(010)-oriented monoclinic In5P2As2Sb surface (space group Cm, monoclinic), 4.3 Å thin film by HISS → theoretical band gap 2.45 eV
Bi3InSb2Te9 (space group Cm) by r2SCAN+D3(BJ) → volume 33.6 Å³/atom
(001)-oriented orthorhombic SnO2 surface (space group Pnma, orthorhombic), 16.9 Å thin film by r²SCAN → electron affinity 6.40 eV [experiment: SnO2 (P42/mnm): electron affinity = 4.8 eV]
(100)-oriented tetragonal Hf2IrCo2 surface (space group P4/mbm, tetragonal), 9.9 Å thin film by HSE06 → magnetic moment 0.47 μB/atom
cubic Mg4Zr4Pd3AuIn4 (space group P-43m, cubic) by r²SCAN → density 7.635 g/cm³, mean distance to the nearest neighbour 2.928 Å, lattice constant a 6.787 Å, mean distance from Pd to its 8 nearest neighbours 2.932 Å, mean distance from Au to its 8 nearest neighbours 2.960 Å
(11-20)-oriented rhombohedral ZnAlSbTe surface (space group R3m, rhombohedral), 6.5 Å thin film by r²SCAN → electron affinity 4.47 eV
(110)-oriented tetragonal Ti2TaNbC4 surface (space group P4mm, tetragonal), 11.0 Å thin film by r2SCAN+SOC (remark: doubtful: it includes the strain energy of another functional's geometry) → surface energy 1.68 J/m2
cubic ZrNi4Ga (space group F-43m, cubic), neutral vacancy on the Ni sublattice (V(Ni)), 24-atom supercell by LDA → density of states within about 0.4 eV of the Fermi level 0.829 states/eV per atom
trigonal SnSi4C3Ge2 (space group P3m1, trigonal), neutral Si-on-C antisite (Si(C)) (next to 3 Si and 1 Sn), 30-atom supercell by PBEsol → density of states within about 0.4 eV of the Fermi level 0.181 states/eV per atom
monoclinic PbCdBr2I2 (space group C2/m, monoclinic), ultrathin sheet, 3-layer by rVV10 → ionization potential 6.50 eV
wurtzite-derived Mg2SbN3 by PBEsol → volume 13.5 Å³/atom
hexagonal GeI2 (space group P6_3mc, hexagonal), ultrathin sheet, 2-layer by r2SCAN+rVV10 → electron affinity 3.65 eV
(100)-oriented orthorhombic CdHg3ZnSe5 surface (space group Imm2, orthorhombic), 8.5 Å thin film by HSE06 → theoretical smallest direct gap 1.577 eV
cubic Cs2RbGaF6 (space group Fm-3m, cubic), Se replacing F (Se(F)), 1 out of 18 by PBEsol → substitution energy 5.52 eV
monoclinic CaAu3Sn3 (space group P2_1/m, monoclinic) by PBEsol → density of states within about 0.4 eV of the Fermi level 0.389 states/eV per atom
monoclinic Hf2Te3Se5 (space group Pm, monoclinic) by r²SCAN → transverse speed of sound in a polycrystal 2.040 km/s, elastic Debye temperature 221.0 K